Simulation summary

KLaZr2O6 (P4/mmm); SevenNet-0 (machine-learned potential); Hill-averaged shear modulus GH: 77.91 GPa; Young's modulus E in the Hill approximation: 201.0 GPa; elastic stiffness c11: 283.0 GPa; elastic stiffness c12: 79.21 GPa; elastic stiffness c13: 99.68 GPa; elastic stiffness c33: 316.1 GPa
ZrAuCuSn (F-43m); HSE06; lowest zone-center optical phonon frequency (negative if imaginary): 98.99 1/cm
La2PtAl3 (R-3m); optB88-vdW; lowest zone-center optical phonon frequency (negative if imaginary): 78.17 1/cm
LiSc2NbO6 (R3); MACE-MPA-0 (machine-learned potential) (remark: without LO-TO splitting); highest-frequency Γ mode without LO–TO splitting: 705 1/cm